crystal & symmetry & case & functional & remark & result \\
\hline
amorphous In2O3 & - & In atom (bonded to 6 O; 3.95 Å from the defect) at an O vacancy (charge 0; the missing O was bonded to 3 In; nearest metals In at 1.9 Å, In at 2.4 Å, In at 3.1 Å, In at 3.7 Å and In at 3.8 Å) & HSE06 on r2SCAN geometries & such values missed their lab check, which had only other elements; a learned potential made the glass; the structure isn't a minimum in HSE06; it may ionize in a larger cell; includes a lasting rearrangement of the glass & ¹¹⁵In quadrupolar coupling constant C_Q -340 MHz \\
non-crystalline In-Zn oxide of metal composition In:Zn = 1:1 & - & In atom (bonded to 6 O; to 5 O without the defect; 2.59 Å from the defect) at interstitial H (charge +1; as a hydroxyl; nearest metals In at 2.6 Å, In at 2.6 Å, In at 2.7 Å, In at 2.8 Å and In at 2.8 Å) & DFT (r2SCAN) & not checked against measurements; a learned potential made the glass; includes a lasting rearrangement of the glass; without the cell's charged background, about 0.2 eV higher per unit of positive charge; with the core hole its sign may differ & initial-state ΔBE(In 1s) vs. the In mean in the defect-free film 0.55 eV; initial-state chemical shift of the In 1s XPS binding energy from the same atom's defect-free value 0.17 eV \\
reaction cyclo[CH(SiCl2)CHCHCHCH]* → cyclo[CH(SiCl)CHCHCHCH]* + Cl* on Si-terminated hexagonal MoSi2(10-11) & - & - & rev-vdW-DF2 & - & Cl-Si bond length in the transition state (breaking bond) 2.55 Å; ν‡ (magnitude of the imaginary frequency, fixed slab) 86 cm⁻¹; net atomic Bader charges summed over the adsorbate in the transition state -1.58 e; ΔZPE‡ (forward) -0.02 eV \\
non-crystalline In-Zn oxide of metal composition In:Zn = 1:3 & - & O atom (of a hydroxyl; neighbours Zn at 2.09 Å (which has 4 O), Zn at 2.13 Å (5 O), In at 2.19 Å (6 O); H at 0.976 Å; 0.98 Å from the defect) at interstitial H (charge -1; as a hydroxyl; nearest metals Zn at 2.3 Å, Zn at 2.5 Å, Zn at 2.6 Å, In at 2.7 Å and Zn at 3.0 Å) & r2SCAN ΔSCF & a learned potential made the glass; it may ionize in a larger cell; metals trap two of the electrons, and in HSE06 such forms are almost never as stable as charge +1; without the cell's charged background, about 0.2 eV higher per unit of positive charge & O 1s BE shift vs. mean O BE of the defect-free film 1.73 eV \\
interstitial H in amorphous In-Ga-Zn-O with an In:Ga:Zn atomic ratio of 1:2:1 & - & realization no. 2 of the 171-atom cell, electron chemical potential at the CBM, atomic reference ½H$_2$ & DD-PBE0 & a learned potential made the glass; not checked against measurements & formation energy at the most stable site in charge state +1 -0.53 eV; defect formation energy at the lowest-energy site (q = -1, only the hydride counted for q = -1) 0.13 eV \\
gas-phase ligand-exchange reaction GaF$_3$ + AlH(CH$_3$)$_2$ → GaHF$_2$ + Al(CH$_3$)$_2$F & - & - & ωB97M-V//ωB97X-D3(BJ) & not checked against measurements & heat of reaction ΔH at 298 K -145.8 kJ/mol; ΔG of reaction at 100 °C and 1 bar -149.0 kJ/mol; ΔG of reaction at 200 °C and 1 bar -149.8 kJ/mol; ΔG of reaction at 300 °C and 1 bar -150.7 kJ/mol; ΔG of reaction at 400 °C and 1 bar -151.5 kJ/mol \\
electron-induced dipolar dissociation of gaseous AlHFCl into F⁻ and AlHCl⁺ & - & - & CCSD(T)//ωB97X-D3(BJ) & not checked against measurements & E$_{th}$ (thermochemical, 0 K) 10.85 eV \\
wurtzite AlN & - & defect pair of gallium incorporated on the aluminum sublattice and oxygen incorporated on the nitrogen sublattice, charge -1, atom: O with 3 Al at 1.76 to 1.83 Å, part of the defect & HSE06 ΔSCF on r2SCAN geometries & such values missed their lab check & ΔE$_B$(O 1s) relative to O_N (q = +1) -3.29 eV \\
α-AlF$_3$(01-12), six-coordinated site & - & ligand transfer F* + TiCl4 → Cl* + TiFCl3, which hands Cl to a top Al atom (originally bonded to 6 F), periodic surface cell, 1.92 nm² in area & rev-vdW-DF2//r2SCAN+rVV10 & not checked against measurements & pre-reaction adsorption energy, negative for a bound state -1.22 eV; ΔE$_r$ from isolated reactants to desorbed products 0.14 eV; reaction energy from the separated reactants to the adsorbed products, before desorption -0.72 eV; desorption energy of the volatile product 0.86 eV \\
rutile TiO$_2$ with 1 La_Ti and 1 H_i per 8-f.u. cell & - & lowest-energy arrangement identified, zero stress, space group P1, ideal rutile cell setting with a ≤ b & DFT (LDA) & the same calculation in r2SCAN+rVV10 missed its lab check; the rutile cell is partly reconstructed; undoped rutile TiO2 comes out much too soft & frequency of the a-polarised soft phonon 231 cm⁻¹; soft-mode frequency ω$_s$ in the b direction 231 cm⁻¹; soft-mode frequency ω$_s$ in the c direction 126 cm⁻¹; fractional soft-mode contribution to ε$_{ion}$ along a 0.15; b-axis soft-mode contribution normalized to the b-axis ionic dielectric constant 0.18; relative weight of the soft mode in the phonon part of the permittivity (E ∥ c) 0.13 \\
InGaZnO$_4$ quenched into the amorphous state at 270 K ps⁻¹ & - & Ga atom (bonded to 5 O at 1.90 to 2.02 Å), pristine structure from quench run 6 & r2SCAN with semicore states & such values missed their lab check; a learned potential made the glass & nuclear quadrupole coupling constant C_Q of ⁷¹Ga 20.1 MHz \\
rhombohedral (R3m) InGaZnO$_4$ in which 6.25% of the Ga is replaced by Y ([Y] = 7.7×10²⁰ cm⁻³) & - & Ga and Zn ordered into distinct layers, neutral dopants in a periodic supercell, r2SCAN lattice constants of the pristine crystal & DFT (r2SCAN) & not checked against measurements & mean stress-free linear lattice strain 0.335 %; eigenstrain along the c axis 0.353 %; eigenstrain perpendicular to the c axis 0.326 %; dopant-induced linear strain normalized to dopant density 4.37 Å^3; calculated E$_g$(strained) − E$_g$(unstrained) for the dopant-induced lattice strain alone -0.039 eV \\
Al substituting for one Si atom at a depth of 0.6 Å in Co/Si-terminated CoSi(100) & - & - & rev-vdW-DF2 & this method missed its lab check on pure metals; the clean slab may be magnetic & substitution energy E$_{sub}$ (Al on the Si site, elemental solid reference states) 0.06 eV \\
amorphous SiO$_2$ with a surface OH concentration of 4.1 × 10¹⁴ cm⁻² & - & etch step (*O)3Si(OH) + H3PO4(g) → (*O)2Si(OH)(OPO(OH)2) + *OH (H3PO4 breaking the Si-O back bond), reacting Si initially has O nearest neighbors at 1.59, 1.62, 1.64 and 1.65 Å and loses its bond to the one at 1.65 Å, 1.45 nm² cell & transition-state theory on r2SCAN+rVV10 & this method missed its lab check on barriers; a higher saddle may lie on the way; one patch of a glass that a learned potential made; one site of one small amorphous model; the surface is metastable, as it has a lower form & log10(r/s⁻¹) for barrier crossing per vacant site from the gas at 1 Torr and 600 °C 1.4; log10(k/s⁻¹) for barrier crossing from the adsorbed state at 25 °C -6.2; log10(k/s⁻¹) for barrier crossing from the adsorbed state at 250 °C 1.9; log10(k/s⁻¹) for barrier crossing from the adsorbed state at 600 °C 6.2 \\
polar orthorhombic HfO$_2$ & Pca2$_1$ & vanadium diffusing interstitially, path: the lowest for long-range travel along one line, charge +2 & DFT (r2SCAN) & depends on the cell's size; the supercell may bias an open shell's anisotropy; not checked against measurements & minimum eigenvalue of ΔP$_{ij}$ = P$_{ij}$(saddle) − ⟨P$_{ij}$(ground state)⟩, averaged over orientations, P being the elastic dipole tensor (positive for expansion) -19.3 eV; ΔP$_2$ (ΔP$_1$ ≤ ΔP$_2$ ≤ ΔP$_3$), principal values of the saddle-point elastic dipole minus the orientation-averaged ground-state dipole, positive = expansive -8.6 eV; largest principal value of the saddle-point elastic dipole tensor relative to the orientationally averaged ground-state dipole tensor (positive for lattice expansion) 11.7 eV \\
H interstitial in amorphous In-Ga-O (In:Ga = 1:1) & - & realization no. 1 of the 180-atom cell, electron chemical potential at the CBM, atomic reference ½H$_2$ & HISS & a learned potential made the glass; not checked against measurements & formation energy at the most stable site in charge state +1 -0.85 eV; defect formation energy at the lowest-energy site (q = -1, only the hydride counted for q = -1) 0.35 eV \\
clean (010) surface of orthorhombic NiSi (Pnma, b < a and b < c) & - & reaction aniline → NHPh* + H* (by N-H scission), 1.13 nm² of surface per supercell & RPBE//r2SCAN+rVV10 & r2SCAN+rVV10 missed its lab check on barriers; the slab has a lower form & surface reaction barrier starting from the adsorbed state 0.99 eV; apparent activation energy relative to the separated reactants 0.66 eV \\
Zr(NEtMe)4 adsorbed on bare Ir(111) & - & coverage 0.63 per nm², intact & vdW-DF2 & the same calculation in r2SCAN+rVV10 missed its lab check & adsorption energy E$_{ads}$ (negative = exothermic) -1.99 eV \\
the reaction HI* + O* → OH* + I* on Ni-terminated δ-Ni2Si(100) (axes b < a < c) & - & - & harmonic transition-state theory on optB88-vdW//rev-vdW-DF2 & the same calculation in rev-vdW-DF2 missed its lab check on barriers & log10 of the forward reaction rate per site in s⁻¹ at unit coverages and 200 °C 11.9; log10 of the forward reaction rate per site in s⁻¹ at unit coverages and 300 °C 12.0; log10 of the forward reaction rate per site in s⁻¹ at unit coverages and 400 °C 12.0; log10 of the reverse rate constant in s⁻¹ at 300 °C, per site at unit coverages 0.1 \\
the reaction NH* + O* → OH* + N* on N/Ti-terminated TiN(100) & - & - & harmonic transition-state theory on r2SCAN+rVV10//rev-vdW-DF2 & the same calculation in rev-vdW-DF2 missed its lab check on barriers & log10 of the forward reaction rate per site in s⁻¹ at unit coverages and 200 °C -1.8; log10 of the forward reaction rate per site in s⁻¹ at unit coverages and 300 °C 0.6; log10 of the forward reaction rate per site in s⁻¹ at unit coverages and 400 °C 2.2; log10 of the reverse rate constant in s⁻¹ at 300 °C, per site at unit coverages 10.4 \\
non-crystalline Ga-Zn oxide of metal composition Ga:Zn = 2:1 & - & O atom (bonded to 3 Ga; 3.20 Å from the defect) at an O vacancy holding one H (charge -1; as H on metal; the missing O was bonded to 2 Ga and 1 Zn; nearest metals Ga at 1.4 Å, Zn at 1.5 Å, Ga at 2.1 Å, Zn at 3.1 Å and Ga at 3.3 Å) & HSE06 on r2SCAN geometries & such values missed their lab check; a learned potential made the glass; metals trap two of the electrons, and in HSE06 such forms are almost never as stable as charge +1 & ¹⁷O quadrupolar coupling constant C_Q 5.77 MHz \\
BPSG with an atomic ratio B:P:Si = 3:2:14 (modeled as Si$_{28}$B$_6$P$_4$O$_{75}$) & - & reaction B-O + H2O → B-OH + H-O of one molecule with one B-O bond, at one 1.36 Å bond picked for a low product, with the attacked B bonded to 3 O, and the leaving O to 1 B and 1 Si at an angle of 149° to the bond, at the transition state & r2SCAN+rVV10 & the glass is a bond-switching model & partial charge of the attacked boron from Bader analysis 2.44 e; Bader charge on the leaving O atom -1.53 e; Bader charge on the O atom of the molecule -1.33 e; net atomic charge of the transferred H from Bader analysis 0.64 e \\
Pt & Fm-3m & Si_Pt at the ISF on the (111) plane & PBEsol on r2SCAN geometries & not checked against measurements; a lower structure may be missing; may be too low, as whole planes slid & segregation energy at the site closest to the fault plane (negative = bound) -0.486 eV \\
w-GaN:B with B at 4.17% of cation sites & - & (0001) epitaxial film, +2% biaxial strain, alloy modeled by one Ga$_{46}$B$_2$N$_{48}$ SQS, polarization reversal of 48 formula units along the lowest path found without constraints & HSE06 on r2SCAN+rVV10 geometries & not checked against measurements & ferroelectric switching energy barrier 97.9 meV per formula unit \\
gaseous SeH(tBu) & - & name: (tert-butyl)hydridoselenium & r2SCAN-D4//ωB97X-D3(BJ) & not checked against measurements; the ion is at best metastable & EA_ad (anion is a loosely bound fragment complex) 0.08 eV; VDE of the anion (dissociated into weakly bound fragments) 2.09 eV \\
the reaction CH3CHC* → CH2CHC* + H* on Ru(10-11) & - & - & RPBE//rev-vdW-DF2 & - & forward barrier E$_a$,fwd, referenced to the adsorbed reactant 0.40 eV \\
aqueous reaction HF + H14Si9 (SMILES [SiH2]1[SiH]2[SiH2][SiH]3[SiH2][SiH]1[SiH2][SiH]3[SiH2]2) → H13FSi9 (SMILES F[Si]12[SiH2][SiH]3[SiH2][SiH]([SiH2][SiH]1[SiH2]3)[SiH2]2) + H2 & - & pure water as a continuum only, non-dissociated solutes at 1 mol/L & DLPNO-CCSD(T)/CBS//B3LYP-D4 plus ωB97M-V/SMD solvation & checked against only a few measurements; the continuum hydrates HF too weakly & reaction Gibbs energy Δ$_r$G at 25 °C -63.7 kJ/mol \\
reaction 3 Al(CH3CH(CH2)CH3)3(g) + Ti(N(CH3)2)3Cp(g) → Al3Ti(s) + 9 CH3C(CH2)CH3(g) + 3 CH3NCH2(g) + 5/2 C2H4(g) + 7/2 H2(g) & - & - & optB88-vdW//rev-vdW-DF2 & this method missed its lab check, putting depositions too far uphill & ΔE$_{rxn}$ (electronic) 10.96 eV; Gibbs reaction energy at 200 °C, all gases at 1 bar each -0.73 eV; Gibbs reaction energy at 300 °C, all gases at 1 bar each -2.85 eV; Gibbs reaction energy at 400 °C, all gases at 1 bar each -4.98 eV \\
gas-phase reaction GaEt3 + H2O → GaEt2(OH) + C2H6 & - & - & transition-state theory on PBE0-D3(BJ) & not checked against measurements; the barrier from the reactants' complex may be much higher & common logarithm of the pseudo-unimolecular rate constant in s⁻¹ at 200 °C with the co-reactant at 100 Pa -1.8; common logarithm of the pseudo-unimolecular rate constant in s⁻¹ at 300 °C with the co-reactant at 100 Pa -1.1; common logarithm of the pseudo-unimolecular rate constant in s⁻¹ at 400 °C with the co-reactant at 100 Pa -0.5 \\
the transition state of the gas-phase ligand exchange SiH3N(CH3)2 + Al(CH3)3 → SiH3CH3 + Al(N(CH3)2)(CH3)2 & - & singlet path & ωB97X-D3(BJ) & - & Si-N distance (breaking bond) 1.95 Å; bond order (Mayer) of the Si–N bond undergoing cleavage 0.62; Al-C distance (breaking bond) 2.17 Å; bond order (Mayer) of the Al–C bond undergoing cleavage 0.52; interatomic distance R(Si-C) of the incipient bond 2.15 Å; Mayer bond order between the bond-forming Si and C atoms 0.68 \\
CoH$_2$ + O channel of gas-phase Co(O)H$_2$ dissociation & - & - & B2GP-PLYP-D3(BJ)//ωB97X-D3(BJ) & not checked against measurements; the double hybrid and the other functionals disagree; spin-contaminated; a species has a lower, rearranged form; the neutral has a lower form & bond dissociation energy D_0 1.91 eV \\
rutile MgF2 & P42/mnm & Ge on Mg's site, with the pure elements as reservoirs & r2SCAN with HSE06 band edges & not checked against measurements & defect formation energy at mid-gap 6.24 eV; stable charge state q at midgap E$_F$ 0.00 e \\